{"formula": "splitting of chemisorbed HBr into bromine and hydrogen adatoms on Mo(321) pre-covered by bromine at 7.2 atoms/nm²", "case": "cell cross-section 1.11 nm^2", "xc": "harmonic transition-state theory on RPBE//rev-vdW-DF2", "remark": "the saddle is mainly another motion than the bond's breaking", "log10 of the backward rate constant in s⁻¹ (300 °C, per site at unit coverages)": -4.6}
{"formula": "SiH₂CH₃–H bond-breaking step SiH₃CH₃* → SiH₂CH₃* + H* on Si-terminated NiSi₂(111) with 1.7 PF₃ nm⁻² preadsorbed", "case": "cell cross-section 1.15 nm^2", "xc": "harmonic transition-state theory on RPBE//rev-vdW-DF2", "remark": "an adsorbed state may be short-lived", "log10 of the backward rate constant in s⁻¹ (300 °C, per site at unit coverages)": -2.7}